Calculated properties

Crystal  Space group  Method  Mean interband ε2 from 800 to 2500 nm
SrAlGe  P63/mmc  r2SCAN meta-GGA  13
intermetallic Sc₃Mg₂Ag₄  No. 164  r2SCAN meta-GGA  39
rock-salt GaTe  No. 225  r2SCAN meta-GGA  0.37
intermetallic Pd₆PtAg₅  No. 71  r2SCAN meta-GGA  41
intermetallic La₂NiGa₃  No. 69  r2SCAN meta-GGA  36
intermetallic Ti₂Pd₂Cu₃  No. 12  r2SCAN meta-GGA  28
SrRh6SiP3  P-6m2  r2SCAN meta-GGA  27
intermetallic Pd₄CuBi  No. 12  r2SCAN meta-GGA  40
Pd3PtCu2  Cmmm  r2SCAN meta-GGA  56
MnFeB2  Pmn21  r2SCAN meta-GGA  37
chromium aluminum carbide (Cr₃AlC₂)  No. 194  r2SCAN meta-GGA  35
CaCu₂GeSi  No. 107  r2SCAN meta-GGA  16